Calculated properties

Within DFT-r2SCAN, Au solute at the Σ9(114)[1-10] STGB in bcc Mo (segregation site: most open Mo, boundary area per solute atom = 0.84 nm²) (remark: this method missed its lab check) is found to have a segregation energy from a substitutional site in bulk Mo (negative if bound) of -1.33 eV.